Computed values

At the DFT-HSE06 level, a neutral Zr vacancy (site 1 of 3) in Zr5Ge3 in Fmmm (32-atom cell, Ge-rich) (remark: doubtful: it includes the strain energy of another functional's geometry) shows an E_form of 1.03 eV.

At the DFT-HSE06 level, KMgSbBr5Cl in P1 shows a density ρ of 3.290 g/cm3, a mean nearest-neighbour (NN) spacing of 2.702 Å, a cell parameter a of 7.018 Å, a b-axis length of 7.041 Å, a cell parameter along the c axis of 7.275 Å and a mean Cl–neighbor distance (2 nearest neighbors) of 2.601 Å.

According to DFT-PBEsol, orthorhombic ordered TiAuAl0.25In0.75 in No. 44 (remark: doubtful: the average over energy may be far from the value at the Fermi level itself, and can even change the other way) has an electronic density of states near the Fermi level (within about 0.4 eV) of 0.897 states/eV per atom.

At the DFT-HSE06 level, the (100) face of tetragonal LaNb2Al4 intermetallic in No. 139 (14.0 Å thick film) shows an electronic density of states near the Fermi level (within about 0.2 eV) of 0.486 states/eV per atom.